Crystal & Space group & Case & Functional & Remark & Result \\
\hline
Y10Ga3As3 & P-62m & point defect Hf_Y (8-fold site), 5% Hf & PBEsol & - & density of states within about 0.4 eV of the Fermi level 0.798 states/eV per atom \\
NiF5 & C2/c & - & PBEsol+DMFT & - & theoretical band gap 0.00 eV \\
Cd2ZnSeTe2 & Cm & (010) surface, 6.6 Å film & PBEsol & - & electron affinity 3.78 eV \\
In4GaAs5 & I-4 & - & PET-MAD-S 1.6 (machine-learned potential) & - & formation energy -0.39 eV per atom \\
V2Cu3Au & Pm & - & vdW-DF2 & - & density of states within about 0.4 eV of the Fermi level 0.867 states/eV per atom \\
Ca2RuH6 & Fm-3m & - & r2SCAN+D3(BJ)-ATM & - & volume 10.1 Å³ per atom \\
ZrTaSi & P4/nmm & (100) surface, 9.5 Å film & HSE06 & doubtful: it includes the strain energy of another functional's geometry & surface energy 2.67 J/m² \\
BaSc2Se4O12 & P-1 & point defect Ga_Se (site 2 of 2), 1 in 8 & HSE06 & - & lattice constant a 5.484 Å; lattice constant b 7.119 Å; lattice constant c 8.021 Å; mean distance from the doped site to its 3 nearest neighbours 1.763 Å; change in volume per atom 1.156 % \\